Crystal & Symmetry & Theory & Remark & Formation energy referenced to the Immm phases of SrRu$_2$Ga$_5$ and CaRu$_2$Ga$_5$ [meV per atom] \\
\hline
intermetallic SrCaRu$_4$Ga$_{10}$ & #12 & rVV10 & doubtful: it includes the strain energy of another functional's geometry & -0.969 \\